Computed values

Mo2TiS3Se3 [R3] / PBEsol+SOC / density of states N(E) averaged over approximately E_F ± 0.2 eV: 0.480 states/eV per atom
AgCuGa intermetallic [No. 9] / SG4 / density of states N(E) averaged over approximately E_F ± 0.2 eV: 0.286 states/eV per atom
OsPdAs [F-43m] / optB88-vdW / density of states N(E) averaged over approximately E_F ± 0.2 eV: 0.470 states/eV per atom / Fermi velocity averaged over the Fermi surface: 6.716 10⁵ m/s
calcium palladium germanide (CaPd₃Ge) [No. 99] / HSE / density of states N(E) averaged over approximately E_F ± 0.2 eV: 0.216 states/eV per atom
BePb2S3 [Immm] / HSE / density of states N(E) averaged over approximately E_F ± 0.2 eV: 0.047 states/eV per atom
delafossite PtCoO₂, +2.4% biaxial (0001) strain at constant perpendicular cell length / HSE / density of states N(E) averaged over approximately E_F ± 0.2 eV: 0.061 states/eV per atom / energy difference ΔE with respect to the unstrained lattice: 19.51 meV/atom / ⟨σ_∥⟩ (tension positive): 12.03 GPa
Sr₂Ir₂GaSn intermetallic [No. 99] / GGA-PBEsol / density of states N(E) averaged over approximately E_F ± 0.2 eV: 0.547 states/eV per atom / Hill-averaged shear modulus G_H: 34.42 GPa / VRH Young's modulus: 84.98 GPa / elastic stiffness c11: 134.3 GPa / elastic stiffness c12: 37.38 GPa / elastic stiffness c13: 28.92 GPa
VWRhPt intermetallic [No. 47] / r²SCAN / density of states N(E) averaged over approximately E_F ± 0.2 eV: 0.516 states/eV per atom / Fermi velocity averaged over the Fermi surface: 6.012 10⁵ m/s / Drude ħω_p (rms average over x, y and z): 6.163 eV / mean ρ_0 × λ over crystal directions: 8.759 10⁻¹⁶ Ω m²
δ-AuSn, uniaxial strain ∥ [0001]: +1% / GGA-PBEsol / density of states N(E) averaged over approximately E_F ± 0.2 eV: 0.331 states/eV per atom / Fermi velocity averaged over the Fermi surface: 11.52 10⁵ m/s / energy difference ΔE with respect to the unstrained lattice: 0.988 meV/atom / uniaxial stress σ (positive in tension): 1.306 GPa
HfAu₂ intermetallic [No. 191] / GGA-PBEsol / density of states N(E) averaged over approximately E_F ± 0.2 eV: 0.461 states/eV per atom / Fermi velocity averaged over the Fermi surface: 6.348 10⁵ m/s
In₂PdNi intermetallic [No. 123], +4.5% [001]/[100] shear strain / HSE / density of states N(E) averaged over approximately E_F ± 0.2 eV: 0.319 states/eV per atom / Fermi velocity averaged over the Fermi surface: 9.570 10⁵ m/s / energy difference ΔE with respect to the unstrained lattice: 6.181 meV/atom / stress in shear: 2.570 GPa
Co2Zn2Si [P-3m1], on the lattice of Co2Al2Si / HSE / density of states N(E) averaged over approximately E_F ± 0.2 eV: 0.335 states/eV per atom
Mg₃RhGa₂ intermetallic [No. 71], uniaxial strain ∥ [100]: +1% / mTASK / density of states N(E) averaged over approximately E_F ± 0.2 eV: 0.399 states/eV per atom
IrAg₂CuAl₄ intermetallic [No. 156], uniaxial strain ∥ [11-20]: -1.6% / rev-vdW-DF2 / density of states N(E) averaged over approximately E_F ± 0.2 eV: 0.230 states/eV per atom
FeB-type hafnium monosilicide, biaxial ε_∥ = +1.5%, (100) plane / r²SCAN / density of states N(E) averaged over approximately E_F ± 0.2 eV: 0.207 states/eV per atom / energy difference ΔE with respect to the unstrained lattice: 6.835 meV/atom / ⟨σ_∥⟩ (tension positive): 4.269 GPa
inverse Heusler Fe₂CoSi [No. 216] / PBEsol+SOC / density of states N(E) averaged over approximately E_F ± 0.2 eV: 0.437 states/eV per atom / maximum spin magnetic moment on a single atom: 2.596 μB / maximum absolute site-resolved orbital moment m_orb: 0.048 μB
Mo₆Ge₂P [No. 189], fixed V₆Ge₂P cell / HSE / density of states N(E) averaged over approximately E_F ± 0.2 eV: 0.436 states/eV per atom
TiNb₅ intermetallic [No. 65], external pressure of 5 GPa / HSE / density of states N(E) averaged over approximately E_F ± 0.2 eV: 1.077 states/eV per atom
ZrSnSe₃Te [No. 156] / SCAN / density of states N(E) averaged over approximately E_F ± 0.2 eV: 0.190 states/eV per atom
dirubidium chromium tetrachloride [No. 139] / r²SCAN / density of states N(E) averaged over approximately E_F ± 0.2 eV: 0.115 states/eV per atom / near-E_F spin polarization: 100 % / maximum spin magnetic moment on a single atom: 3.648 μB [expt.: ordered moment 3.8 μB (K2NiF4 type, for Cr, 4.3 K, neutron scattering)]
hafnium nitride (Hf₄N) [No. 221], uniaxial strain ∥ [001]: -2.25% / r²SCAN / density of states N(E) averaged over approximately E_F ± 0.2 eV: 0.852 states/eV per atom / energy difference ΔE with respect to the unstrained lattice: 5.248 meV/atom / uniaxial stress σ (positive in tension): -4.117 GPa
HfTiAg intermetallic [No. 129] / GGA-PBEsol / density of states N(E) averaged over approximately E_F ± 0.2 eV: 0.690 states/eV per atom
strontium ruthenium phosphide (SrRuP) [No. 129], biaxial ε_∥ = -1.6%, (001) plane / GGA-PBEsol / density of states N(E) averaged over approximately E_F ± 0.2 eV: 0.581 states/eV per atom / energy difference ΔE with respect to the unstrained lattice: 6.576 meV/atom / ⟨σ_∥⟩ (tension positive): -2.818 GPa
hafnium gold tin nitride (Hf₄AuSnN₂) [No. 187] / r2SCAN+rVV10 / density of states N(E) averaged over approximately E_F ± 0.2 eV: 0.342 states/eV per atom
InAsO2 [R-3m], on the lattice of InScO2 / SCAN / density of states N(E) averaged over approximately E_F ± 0.2 eV: 0.162 states/eV per atom / Fermi velocity averaged over the Fermi surface: 9.964 10⁵ m/s
La₃Al intermetallic [No. 221] / mBEEF / density of states N(E) averaged over approximately E_F ± 0.2 eV: 1.318 states/eV per atom / Fermi velocity averaged over the Fermi surface: 3.202 10⁵ m/s
TiZrInGa intermetallic [No. 99] / GGA-PBEsol / density of states N(E) averaged over approximately E_F ± 0.2 eV: 0.735 states/eV per atom / Fermi velocity averaged over the Fermi surface: 3.490 10⁵ m/s / Hill-averaged shear modulus G_H: 60.12 GPa / VRH Young's modulus: 153.1 GPa / elastic stiffness c11: 186.3 GPa / elastic stiffness c12: 71.90 GPa
NbMo3 [Fm-3m] / r²SCAN / density of states N(E) averaged over approximately E_F ± 0.2 eV: 0.507 states/eV per atom / Fermi velocity averaged over the Fermi surface: 7.091 10⁵ m/s
L10 VPt, uniaxial strain ∥ [001]: +1% / TPSS / density of states N(E) averaged over approximately E_F ± 0.2 eV: 0.685 states/eV per atom / Fermi velocity averaged over the Fermi surface: 4.681 10⁵ m/s
TiCoSi [P-62m], +1.2% uniaxial strain along [11-20] / r²SCAN / density of states N(E) averaged over approximately E_F ± 0.2 eV: 0.673 states/eV per atom / energy difference ΔE with respect to the unstrained lattice: 1.601 meV/atom / uniaxial stress σ (positive in tension): 3.140 GPa
AgIn₂ intermetallic [No. 129] / r2SCAN+SOC / density of states N(E) averaged over approximately E_F ± 0.2 eV: 0.336 states/eV per atom
cadmium mercury selenide (CdHgSe₂) [No. 160] / r2SCAN+rVV10 / density of states N(E) averaged over approximately E_F ± 0.2 eV: 0.151 states/eV per atom / Fermi velocity averaged over the Fermi surface: 1.769 10⁵ m/s